First-principles data

Mo2SSe3, 2D sheet; GGA-PBE; formation energy -0.7 eV atom⁻¹
B11 AgTi (P4/nmm), at a pressure of 3 GPa; DFT-LDA (remark: doubtful); density of states within about 0.2 eV of the Fermi energy 0.514 states/eV per atom; average electron speed at the Fermi level 3.465 10⁵ m/s
AgCu (Pm-3m); PBEsol+SOC; density of states within about 0.2 eV of the Fermi energy 0.287 states/eV per atom; average electron speed at the Fermi level 12.43 10⁵ m/s
BiFe (Cmcm); GGA-PBEsol (remark: not the ground state); density of states within about 0.4 eV of the Fermi energy 1.235 states/eV per atom; maximum site-projected spin moment 2.334 μB
PtSnTaS6 (P3m1), at a pressure of 2 GPa; rev-vdW-DF2; cell volume per atom 19 Å³/atom
Ge9Si (R3m); GGA-PBEsol; formation energy 0.0 eV atom⁻¹
AlPb2NbO6 (Pmm2); GGA-PBEsol; formation energy -2.2 eV atom⁻¹
matlockite-type BaFCl (P4/nmm), at a pressure of 1.5 GPa; GGA-PBE; average electron effective mass 0.57 mₑ
Heusler InCo2Fe, +2% axial strain in the [111] direction; GGA-PBEsol (remark: doubtful); density of states within about 0.2 eV of the Fermi energy 0.341 states/eV per atom; electron spin polarization in an energy window around E_F 23.08 %
VMnO3 (R3c); rev-vdW-DF2 (remark: doubtful: it includes the strain energy of another functional's geometry); formation energy -2.1 eV atom⁻¹
B2NP (P-6m2); PBE+D3(BJ); lowest Γ-point phonon frequency excluding acoustic modes (imaginary reported as negative) -221.7 1/cm
Cd4MgTe5 (Imm2); mBJ; calculated electronic band gap 1.9 eV
TaHfN2 (P4/mmm); GGA-PBE; cell volume per atom 11 Å³/atom
Au3Ag2Sn (C2/m), +2.4% biaxial strain in the (001) plane, other dimensions held; GGA-PBEsol; average nearest-neighbor distance 2.846 angstrom; shortest Au–neighbor distance in the first coordination shell 2.825 angstrom; longest center-to-vertex distance in the Au coordination polyhedron 3.141 angstrom
NbBiBr8 (C2/m), -1.5% biaxial strain parallel to (001); DFT-LDA; cell volume per atom 28 Å³/atom
NiCrPO5 (C2/c); PBE+U; cell volume per atom 11 Å³/atom
NbW3S7Se (P3m1); GFN1-xTB (tight binding); elastic stiffness constant C33 86.37 GPa; elastic stiffness constant C44 7.57 GPa; isotropic Poisson ratio (VRH) 0.289
Ti2ZrHfO8 (Pmm2), at a pressure of 5 GPa; GGA-PBEsol; longest center-to-vertex distance in the Hf coordination polyhedron 2.010 angstrom; dilatation ΔV/V -2.585 %
In3Co4Au (P-6m2); DFT-LDA; calculated electronic band gap 0.0 eV
AlNbHfC (P3m1); SevenNet-l3i5 (machine-learned potential); cell volume per atom 16 Å³/atom
Mg5Hg (P2/m); PET-OMat-S (machine-learned potential); G_VRH 15.44 GPa; Young's modulus (Voigt–Reuss–Hill average) 40.61 GPa
WS2, sheet, +3.2% uniaxial strain in its plane, at right angles to a shortest lattice vector; GFN1-xTB (tight binding); lowest Γ-point phonon frequency excluding acoustic modes (imaginary reported as negative) 297.7 1/cm
Ba2ZrSnO6 (P4/mmm), -1.2% biaxial strain in the (001) plane; GGA-PBEsol; lattice parameter along the a axis 4.116 angstrom; unit cell dimension c 8.318 angstrom; ρ 6.843 g/cm3; average nearest-neighbor distance 2.228 angstrom; shortest Sn–neighbor distance in the first coordination shell 2.058 angstrom; longest center-to-vertex distance in the Sn coordination polyhedron 2.061 angstrom
spinel VMg2O4, moments aligned ferromagnetically; DFT-LDA; formation energy -2.9 eV atom⁻¹